- sinoite (Si₂ON₂), point defect Ptᵢ: DFT-r2SCAN (remark: the spin is unsure; a lower state may be missing) no. of unpaired e⁻ (charge +2) 0.0, no. of unpaired e⁻ (charge +1) 1, no. of unpaired e⁻ (charge 0) 0.0, no. of unpaired e⁻ (charge -2) 0.0, no. of unpaired e⁻ (charge -4) 0.0, m_loc(Pt), q = +1, PAW-sphere projection 0.71 μB